CsKB₈O₁₂F₂ in P321 | DFT-r2SCAN | n-type DOS effective mass: 0.55 mₑ | CB effective density of states at room temperature: 1e+19 cm^-3 | gap to the next-higher conduction band: 1.08 eV | mh: 11 mₑ | DOS effective mass m*_DOS (holes): 22 mₑ | valence band effective density of states Nv at room temperature: 2.5e+21 cm^-3
ScGa₃ intermetallic in P6₃/mmc | DFT-r2SCAN | abs(CQ) for Ga: 2.59 MHz | highest NQR transition frequency for Ga: 1.34 MHz
Y(SH)₃ in P6₃/m | DFT-r2SCAN | me* (∥ ab): 0.65 mₑ | electron effective mass me* along the c direction: 0.48 mₑ
ScPS in Pnma | DFT-r2SCAN | density of electronic states at εF: 0.043 per eV per atom
rubidium cadmium plutonium oxide (Rb₂CdPuO₆) in Fm3̄m | DFT-r2SCAN | ħω_p (intraband, unscreened): 1.93 eV | lowest plasmon energy: 1.12 eV | spectral width of the transmission window above the plasmon: 1.11 eV | solar absorptivity of the opaque material: 77 % | visible light transmittance of a 10 nm film: 80 % | mean imaginary part of the interband dielectric function from 800 to 2500 nm: 2.6
LaZn₂Ga₅ intermetallic in Immm | DFT-r2SCAN | bare plasma frequency ωpl: 5.50 eV | root-mean-square Fermi velocity: 8.75 ×10⁵ m/s | electrical resistivity times electron MFP: 15.1 ×10⁻¹⁶ Ω m² | smallest intraband plasma frequency: 4.08 eV | maximum plasma frequency: 6.45 eV | ρλ along the most favorable axis: 11.0 ×10⁻¹⁶ Ω m²
CsEuP4O12 in P21/c | DFT-r2SCAN | nearest-neighbour bond length d(P–O): 1.48 angstrom | nearest-neighbour bond length d(Eu–O): 2.35 angstrom | nearest-neighbour bond length d(Cs–O): 3.09 angstrom
scandium zirconium fluoride (ScZr₃F₁₅) in R3̄c | DFT-r2SCAN | m* of holes parallel to the (001) plane: 19 mₑ | mh* (∥ c): 17 mₑ
sodium lead actinium chloride (NaPbAcCl₆) in P4₂nm | r²SCAN+rVV10 | theoretical direct band gap with SOC: 4.02 eV
lithium zirconium bromide (Li₂ZrBr₆) in P3̄1m | r²SCAN+rVV10 | volume per atom: 27 Å^3/atom
Y₃RuIr₂ intermetallic in P3̄m1 | DFT-r2SCAN | bare plasma frequency ωpl: 5.78 eV | root-mean-square Fermi velocity: 8.28 ×10⁵ m/s | electrical resistivity times electron MFP: 12.7 ×10⁻¹⁶ Ω m² | smallest intraband plasma frequency: 5.76 eV | maximum plasma frequency: 5.82 eV | ρλ along the most favorable axis: 12.5 ×10⁻¹⁶ Ω m²
Y₂Ir₄CuGa₃ intermetallic in P4̄m2 | DFT-r2SCAN | 4d-projected local density of states at the Fermi level per eV per yttrium atom: 0.34 | 5d-projected local density of states at the Fermi level per eV per iridium atom: 0.47 | 3d-projected local density of states at the Fermi level per eV per copper atom: 0.12 | 4s-projected local density of states at the Fermi level per eV per gallium atom: 0.049 | 4p-projected local density of states at the Fermi level per eV per gallium atom: 0.30